crystal & space group & case & theory & shortest distance from Ta to another atom [Å] \\
\hline
M-O$_4$TaY & - & - & r2SCAN & 1.867 \\
O$_5$Ta$_2$ & C2/m, monoclinic & started as C2 & PBEsol & 1.857 \\